crystal	theory	remark	shortest distance to an Ag atom at the transition state of the lowest-barrier hop [Å]	saddle-point height over the outermost atom of the clean surface, lowest-energy hopping path [Å]	Bader charge at the transition state of the lowest-barrier hop [e]	absolute Hirshfeld spin moment of the adatom at the saddle point of the easiest hop [Bohr magnetons]
isolated Ni adatom on Ag(111)	r²SCAN+rVV10	-	2.48	1.83	0.12	1.11
a single W adatom on one layer of pseudomorphic Ag on Mo(110)	r²SCAN+rVV10	the clean slab's structure differs between functionals; the added element's arrangement is assumed	2.67	2.14	0.24	4.19